First-principles data

Cd₃ZnSTe₃ in P3m1 by Stillinger-Weber (force field) (remark: without LO-TO splitting) => top optical phonon 341 cm⁻¹
LuTa₂Ge₂ in I4/mmm by LDA => computed band gap 0.00 eV
CaLaAuZn in F4̄3m by r2SCAN (remark: without LO-TO splitting) => top optical phonon 171 cm⁻¹
MgZnO2 in I41/amd, at 2.5 GPa by HSE06+BSE => refractive index at 589 nm with excitons 1.967